Computed values

Compound & Functional & Remark & Activation barrier from the adsorbed reactant [eV] \\
\hline
bond scission of adsorbed CH₂CHCC that gives CHCHCC* and H* on molybdenum (110) & rev-vdW-DF2 & this method missed its lab check & 0.53 \\